First-principles data

Compound & Space group & System & Functional & Maximum atomic moment m_max at a rigid cleavage opening of 0.9 Å [μ_B] & Maximum atomic moment m_max at a rigid cleavage opening of 1.4 Å [μ_B] & Maximum atomic moment m_max at a rigid cleavage opening of 2.2 Å [μ_B] & Largest local moment μ_max in the unrelaxed, widely separated halves [μ_B] \\
\hline
Ge (germanium) & Fd-3m & decohesion at a (111) layer of phosphorus atoms substituting for germanium, phosphorus sheet concentration 1.79/nm², equivalent to 1 in every 4 primitive planar cells, neutral supercell, split at an interlayer distance of 2.46 Å & r2SCAN & 0.12 & 0.24 & 0.27 & 0.28 \\